Calculated properties

compound	space group	case	theory	remark	result
MoSi$_{2}$ (molybdenum disilicide)	I4/mmm	C11b phase, tensile loading in the [100] direction with the other stresses relaxed, hydrostatic pressure fixed at 4 GPa, stress and strain measured from the hydrostatically loaded state	DFT-r2SCAN	past the first instability in r2SCAN	minimum acoustic wave modulus ρv_min² (15% strain in tension) 67.2 GPa
gas-phase oxidative addition of NH$_{3}$ to Ru(C$_{6}$H$_{6}$) to form RuH(C$_{6}$H$_{6}$)(NH$_{2}$)	-	-	transition-state theory with Eckart tunneling on ωB97M-V//ωB97X-D3(BJ) (ωB97X-V for some structures)	this method missed its lab check on rates; needs a change of spin, so may be far slower; may be far slower at low pressure	log10(k$_{∞}$/cm³ molecule⁻¹ s⁻¹) at 100 °C on the triplet surface -15.3; log10(k$_{∞}$/cm³ molecule⁻¹ s⁻¹) at 200 °C on the triplet surface -14.7; log10(k$_{∞}$/cm³ molecule⁻¹ s⁻¹) at 300 °C on the triplet surface -14.2; log10(k$_{∞}$/cm³ molecule⁻¹ s⁻¹) at 400 °C on the triplet surface -13.9
decomposition of surface-bound MoOF to surface-bound MoF and O on Mo(110) with 8.9 coadsorbed C atoms per nm²	-	lateral cell area: 1.12 nm²	harmonic transition-state theory on RPBE//rev-vdW-DF2	the surface itself rearranges; the layer rearranges into a higher form than its reference, and a lower one may exist; the layer has a lower arrangement that the search missed; may include a further rebuilding of the surface	log₁₀(k_−1/s⁻¹), reverse step, per site with θ = 1 for each reacting adsorbate, T = 300 °C 2.7
SiClCH3(a) → SiCH3(a) + Cl(a) on the Ru(0001) facet	-	-	rev-vdW-DF2	this method missed its lab check	forward activation barrier from the adsorbed reactant 0.04 eV
amorphous indium gallium zinc oxide with an atomic ratio of In:Ga:Zn = 3:2:1	-	O atom (bonded to 1 In, 2 Ga and 1 Zn; to 1 In, 1 Ga and 1 Zn without the defect; 2.60 Å from the defect) at interstitial H (charge -1; as H on metal; nearest metals Ga at 1.6 Å, In at 2.5 Å, In at 2.7 Å, Ga at 3.2 Å and Ga at 3.3 Å)	HSE06 on r2SCAN geometries	such values missed their lab check; a learned potential made the glass; usually not the lowest form at this charge; includes a lasting rearrangement of the glass	oxygen-17 quadrupolar coupling C_Q 2.86 MHz
Si(100)-(2×1), with one OH and one H on each dimer, and every OH on the same side of the row	-	band of the Si-O stretch of OH bonded to Si (one mode per cell) at the reacting site before the step O-H* + SiMe3(NMe2) → O-SiMe3* + HNMe2, 1.2 nm² cell	r2SCAN+rVV10	-	harmonic vibrational frequency 811 cm-1; harmonic wavenumber after deuteration (H → D) 820 cm-1
4H-silicon carbide	-	Be on the C site, quasi-cubic C site, spin moment 0 μB in charge state +4 and 1 μB in charge state +3	DFT-HSE06	it has rearranged away from the named sites; an unsure charge correction; such barriers missed their lab check, and real ones can be far lower	E$_{b}$ (Marcus), electron capture, q = +4 1.62 eV; hole capture barrier E$_{b}$ (classical, CCD, initial charge state q = +3) 0.01 eV; Marcus barrier for hole capture in charge state +3 0.02 eV
TiN(100) (clean surface)	-	reaction Mo(NtBu)2(NMe2)2 → Mo(NtBu)2(NMe2)* + NMe2* (Mo(NtBu)2(NMe2)2 = bis(tert-butylimido)bis(dimethylamido)molybdenum) at a full inhibitor layer of trimethoxy(propyl)silane (bound by Si(nPr)(OMe)3 → SiC5H13O2* + CH3O*; 1.7 per nm²), less one molecule per cell,, A = 1.78 nm², P = 10 Pa	transition-state theory on optB88-vdW//r2SCAN+rVV10	not checked against measurements; from a constrained structure, not a true saddle; with estimated vibrations	lg(k/s⁻¹) for the reaction starting from the adsorbed state, 250 °C -1.8
amorphous In-Zn oxide (In:Zn = 1:3)	-	In atom (neighbours O at 2.07, 2.10, 2.13, 2.19 and 2.27 Å; nearest metal Zn at 2.98 Å; 4.03 Å from the defect) at an O vacancy (charge +1; the missing O was bonded to 2 In and 2 Zn; nearest metals Zn at 1.8 Å, In at 2.1 Å, Zn at 2.2 Å, In at 2.9 Å and Zn at 3.0 Å)	DFT-r2SCAN	not checked against measurements; a learned potential made the glass; it may ionize in a larger cell; this method's Ga and In couplings were 30 to 70% too small in two measured radicals; the isotropic part lacks core polarization; this form is never the stable one in HSE06	Fermi contact term for ¹¹⁵In 53.6 MHz; ¹¹⁵In hyperfine coupling tensor principal component (smallest in magnitude) 51.9 MHz; intermediate-magnitude principal value of the ¹¹⁵In hyperfine tensor 52.4 MHz; largest-magnitude principal value of the ¹¹⁵In hyperfine tensor 56.5 MHz
O vacancy in the vicinity of the a-InGaZn$_{4}$O$_{7}$/a-Al$_{2}$O$_{3}$ interface	-	z = 3.0 Å into a-Al$_{2}$O$_{3}$ (z = 0 at interface 2), bonding neighbors: 3 Al	HISS	one site in one model; shallow levels aren't counted; includes a wider rearrangement of the stack; a lower structure may be missing	most stable charge state over the full E$_{F}$ range of the a-InGaZn$_{4}$O$_{7}$ bandgap 2 e
Cu adatom on free-standing 1H-MoS$_{2}$ monolayer with a Mo monovacancy	-	-	r2SCAN+rVV10	not checked against measurements; the saddle is unconfirmed; leaving the opening costs more	energy barrier for passing through the monolayer from the landing site 0.04 eV; activation energy for penetration of the sheet from its lowest-energy site 0.18 eV
low-density amorphous structure of InGaZnO$_{4}$ at 5.53 grams per cubic centimetre	-	O atom (bonded to 2 In and 2 Ga at 1.89 to 2.30 Å), non-defective cell, melt-quench realization 7	HSE06 on r2SCAN geometries	such values missed their lab check; a learned potential made the glass	oxygen-17 quadrupolar coupling C_Q 3.37 MHz
α-cristobalite SiO$_{2}$(101) surface with 4.9 OCH$_{3}$/nm²	-	band of the rock of CH3 bonded to O (16 modes per cell), A$_{cell}$ = 1.6 nm²	rev-vdW-DF2	such values missed their lab check in r2SCAN+rVV10	intensity-weighted average harmonic wavenumber 1176 cm-1
bare Cu(100) slab	-	reaction Hf(NEtMe)4 → Hf(NEtMe)3* + NEtMe* (Hf(NEtMe)4 = tetrakis(ethylmethylamido)hafnium), A = 1.01 nm², P = 10 Pa	transition-state theory on r2SCAN+rVV10	this method missed its lab check on sticking probabilities; crowded by its periodic images	Arrhenius activation energy E$_{a}$ with the adsorbed state as initial state, T = 250 °C 0.43 eV; log10(ν / s⁻¹) of the reaction out of the adsorbed state at 250 °C 12.4; lg(k/s⁻¹) for the reaction starting from the adsorbed state, 250 °C 8.3; log10 of the rate constant of the reverse reaction in s⁻¹ at 250 °C 4.4; log10 of forward reaction events per site per second at 250 °C, disregarding the reverse reaction 4.1
amorphous In-Ga-O with In:Ga = 1:1	-	O atom (bonded to 3 In and 1 Ga; 3.23 Å from the defect) at an O vacancy (charge +2; the missing O was bonded to 1 In and 2 Ga; nearest metals In at 2.1 Å, Ga at 2.2 Å, Ga at 2.3 Å, Ga at 2.7 Å and Ga at 3.2 Å)	LAK on r2SCAN geometries	such values missed their lab check; a learned potential made the glass; includes a lasting rearrangement of the glass; the sign means little, as η is near 1	oxygen-17 quadrupolar coupling C_Q 1.98 MHz
gaseous SnCl3(NMe2)	-	name: trichloro(dimethylamido)tin	binary-encounter-Bethe (BEB) theory on Hartree-Fock orbitals with an ωB97M-V threshold	not checked against measurements	total ionization cross section at an incident electron energy of 70 eV 19.4 Å²; total ionization cross section at an incident electron energy of 100 eV 18.7 Å²; total ionization cross section at an incident electron energy of 200 eV 14.7 Å²; total ionization cross section at an incident electron energy of 500 eV 8.49 Å²; total ionization cross section at an incident electron energy of 1000 eV 5.11 Å²